{"formula": "LuNb2Al4", "sg": "I4/mmm", "xc": "r²SCAN+SOC", "density of states within about 0.2 eV of the Fermi level [states/eV per atom]": 0.425}